DFT results

r2SCAN meta-GGA gives SrMg2Cu2Sn2 in R-3m an electric field gradient V_zz at Sr of -0.38 ×10²¹ V/m², an EFG asymmetry (Sr) of 0.00, a Sr NQCC (absolute value) of 2.81 MHz, a highest pure quadrupole resonance frequency of strontium of 0.468 MHz, an electric field gradient V_zz at Mg of 0.57 ×10²¹ V/m² and an EFG asymmetry (Mg) of 0.00. r2SCAN meta-GGA predicts that Lu3TaO7 in Cmcm has an electric field gradient V_zz at Ta of -19.4 ×10²¹ V/m², an EFG asymmetry (Ta) of 0.38, a Ta NQCC (absolute value) of 1485 MHz and a highest pure quadrupole resonance frequency of tantalum of 314 MHz. r2SCAN meta-GGA gives BLa3S6 in Cmc21 an electric field gradient V_zz at B of -0.138 ×10²¹ V/m², an EFG asymmetry (B) of 0.45, a B NQCC (absolute value) of 0.135 MHz and a highest pure quadrupole resonance frequency of boron of 0.070 MHz. r2SCAN+U predicts that F5MnZn in P21/c has an electric field gradient V_zz at Zn of 3.04 ×10²¹ V/m², an EFG asymmetry (Zn) of 0.19, a Zn NQCC (absolute value) of 8.98 MHz, a highest pure quadrupole resonance frequency of zinc of 2.67 MHz, an electric field gradient V_zz at Mn of -5.31 ×10²¹ V/m² and an EFG asymmetry (Mn) of 0.18. r2SCAN+U predicts that AtBaCoO6 in P312 has an electric field gradient V_zz at Ba of -16.9 ×10²¹ V/m², an EFG asymmetry (Ba) of 0.00, a Ba NQCC (absolute value) of 96.2 MHz, a highest pure quadrupole resonance frequency of barium of 48.1 MHz, an electric field gradient V_zz at Co of 1.56 ×10²¹ V/m² and an EFG asymmetry (Co) of 0.00. r2SCAN meta-GGA predicts that K4Mg2SnGe in Amm2 has an electric field gradient V_zz at Ge of -1.67 ×10²¹ V/m², an EFG asymmetry (Ge) of 0.42, a Ge NQCC (absolute value) of 7.91 MHz and a highest pure quadrupole resonance frequency of germanium of 1.30 MHz. r2SCAN meta-GGA predicts that K2MoO8PYb in Ibca has an electric field gradient V_zz at K of -2.43 ×10²¹ V/m², an EFG asymmetry (K) of 0.42, a K NQCC (absolute value) of 3.55 MHz, a highest pure quadrupole resonance frequency of potassium of 1.82 MHz, an electric field gradient V_zz at Mo of 3.17 ×10²¹ V/m² and an EFG asymmetry (Mo) of 0.73. r2SCAN+rVV10 predicts that La4S4Y in I4/m has an electric field gradient V_zz at S of 0.56 ×10²¹ V/m², an EFG asymmetry (S) of 0.74, a S NQCC (absolute value) of 0.944 MHz and a highest pure quadrupole resonance frequency of sulfur of 0.514 MHz. r2SCAN meta-GGA gives Al9MgPd3 in C2/m an electric field gradient V_zz at Mg of 0.29 ×10²¹ V/m², an EFG asymmetry (Mg) of 0.27, a Mg NQCC (absolute value) of 1.41 MHz and a highest pure quadrupole resonance frequency of magnesium of 0.418 MHz. r2SCAN meta-GGA predicts that Zr3TiPd2 in Cmmm has an electric field gradient V_zz at Ti of -3.03 ×10²¹ V/m², an EFG asymmetry (Ti) of 0.82, a Ti NQCC (absolute value) of 18.1 MHz, a highest pure quadrupole resonance frequency of titanium of 3.60 MHz, an electric field gradient V_zz at Pd of 6.13 ×10²¹ V/m² and an EFG asymmetry (Pd) of 0.44. r2SCAN+U predicts that NaAgCrCl6 in C2 has an electric field gradient V_zz at Cr of 2.03 ×10²¹ V/m², an EFG asymmetry (Cr) of 0.00, a Cr NQCC (absolute value) of 7.36 MHz and a highest pure quadrupole resonance frequency of chromium of 3.68 MHz. r2SCAN meta-GGA predicts that In5MgS8 in F-43m has an electric field gradient V_zz at Mg of 0.00 ×10²¹ V/m². r2SCAN+rVV10 predicts that Tl2InBr3 in R-3c has an electric field gradient V_zz at Br of 3.83 ×10²¹ V/m², an EFG asymmetry (Br) of 0.21, a Br NQCC (absolute value) of 28.6 MHz and a highest pure quadrupole resonance frequency of bromine of 14.4 MHz. r2SCAN meta-GGA gives MgZn2-type ScTc2 an electric field gradient V_zz at Sc of 0.16 ×10²¹ V/m², an EFG asymmetry (Sc) of 0.00, a Sc NQCC (absolute value) of 0.845 MHz and a highest pure quadrupole resonance frequency of scandium of 0.181 MHz. r2SCAN meta-GGA predicts that AlLaMgPt in Amm2 has an electric field gradient V_zz at Mg of 1.20 ×10²¹ V/m², an EFG asymmetry (Mg) of 0.70, a Mg NQCC (absolute value) of 5.78 MHz, a highest pure quadrupole resonance frequency of magnesium of 1.61 MHz, an electric field gradient V_zz at Al of 1.34 ×10²¹ V/m² and an EFG asymmetry (Al) of 0.44. r2SCAN+rVV10 predicts that ordered AgSn0.5Ge0.5Br3 in R3 has an electric field gradient V_zz at Sn of -4.64 ×10²¹ V/m², an EFG asymmetry (Sn) of 0.00, an electric field gradient V_zz at Ge of -3.05 ×10²¹ V/m², an EFG asymmetry (Ge) of 0.00, a Ge NQCC (absolute value) of 14.4 MHz and a highest pure quadrupole resonance frequency of germanium of 2.41 MHz. r2SCAN+rVV10 gives ordered RbGa0.5Al0.5Te2 in Fddd an electric field gradient V_zz at Te of -31.2 ×10²¹ V/m² and an EFG asymmetry (Te) of 0.65. r2SCAN meta-GGA predicts that BaCoGe2Ni in I-4m2 has an electric field gradient V_zz at Ge of 7.26 ×10²¹ V/m², an EFG asymmetry (Ge) of 0.22, a Ge NQCC (absolute value) of 34.4 MHz and a highest pure quadrupole resonance frequency of germanium of 5.71 MHz. r2SCAN+U predicts that Bi2Cr3O8 in P63mc has an electric field gradient V_zz at Cr of 3.78 ×10²¹ V/m², an EFG asymmetry (Cr) of 0.98, a Cr NQCC (absolute value) of 13.7 MHz and a highest pure quadrupole resonance frequency of chromium of 7.88 MHz. r2SCAN meta-GGA gives CuIrSi2Y in I-4m2 an electric field gradient V_zz at Y of -1.55 ×10²¹ V/m², an EFG asymmetry (Y) of 0.00, an electric field gradient V_zz at Cu of 2.94 ×10²¹ V/m², an EFG asymmetry (Cu) of 0.00, a Cu NQCC (absolute value) of 15.7 MHz and a highest pure quadrupole resonance frequency of copper of 7.83 MHz. r2SCAN meta-GGA gives Ba3InO9Ti2 in P-3m1 an electric field gradient V_zz at In of -1.12 ×10²¹ V/m², an EFG asymmetry (In) of 0.00, an In NQCC (absolute value) of 21.0 MHz, a highest pure quadrupole resonance frequency of indium of 3.50 MHz, an electric field gradient V_zz at Ti of 0.49 ×10²¹ V/m² and an EFG asymmetry (Ti) of 0.00. r2SCAN meta-GGA gives Ti2NbCo3 in Imma an electric field gradient V_zz at Nb of -0.65 ×10²¹ V/m², an EFG asymmetry (Nb) of 0.07, a Nb NQCC (absolute value) of 5.02 MHz and a highest pure quadrupole resonance frequency of niobium of 0.836 MHz. r2SCAN+rVV10 gives BrCl2K7O2 in I4/mmm an electric field gradient V_zz at O of 0.76 ×10²¹ V/m², an EFG asymmetry (O) of 0.00, an O NQCC (absolute value) of 0.470 MHz, a highest pure quadrupole resonance frequency of oxygen of 0.141 MHz, an electric field gradient V_zz at Br of -1.28 ×10²¹ V/m² and an EFG asymmetry (Br) of 0.00. r2SCAN+rVV10 predicts that KTb(C2O4)(SO4)·H2O in P21/c has an electric field gradient V_zz at K of -1.72 ×10²¹ V/m², an EFG asymmetry (K) of 0.30, a K NQCC (absolute value) of 2.51 MHz, a highest pure quadrupole resonance frequency of potassium of 1.27 MHz, an electric field gradient V_zz at S of -1.45 ×10²¹ V/m² and an EFG asymmetry (S) of 0.70.